First-principles data

Formula; Space group; Theory; Unscreened plasma frequency [eV]; rms electron group velocity at E_F [×10⁵ m/s]; Electrical resistivity times electron MFP [×10⁻¹⁶ Ω m²]; ω_p,min [eV]; Largest principal value of ω_p [eV]; ρλ along the most favorable axis [×10⁻¹⁶ Ω m²]
LaYSe2; R3m; r2SCAN+rVV10; 2.07; 4.09; 48.3; 1.65; 2.26; 42.1
BaAu3; Pmmm; DFT-r2SCAN; 4.75; 9.93; 22.3; 2.95; 5.48; 16.5
Ta3Ga7; C2/m; DFT-r2SCAN; 3.19; 4.43; 23.7; 2.85; 3.62; 19.7
K2AgNiBr6; I4/m; r2SCAN+U+rVV10; 0.75; 2.39; 230; 0.74; 0.75; 201
PrMgPt; P-62m; DFT-r2SCAN; 3.27; 3.40; 17.1; 2.81; 4.04; 11.5
CaNi3P2; C2/m; DFT-r2SCAN; 3.05; 3.09; 17.6; 2.55; 3.73; 13.0
V3Pd6Pt2; P-1; DFT-r2SCAN; 2.13; 1.69; 20.2; 1.91; 2.43; 16.5
Hf5ZnIn4; P4/mmm; DFT-r2SCAN; 4.44; 5.14; 14.0; 2.73; 5.08; 10.9
CaLa2YRu; P4/mmm; DFT-r2SCAN; 3.09; 3.57; 20.3; 3.00; 3.14; 20.0
Hf3SiC2; P63/mmc; DFT-r2SCAN; 4.95; 7.28; 15.4; 4.70; 5.07; 15.0
ScMg5; P4/mmm; DFT-r2SCAN; 5.08; 6.89; 14.3; 4.66; 5.28; 13.5
Zr2Co2Pd; P4/mbm; DFT-r2SCAN; 2.62; 2.63; 20.4; 2.62; 2.63; 19.4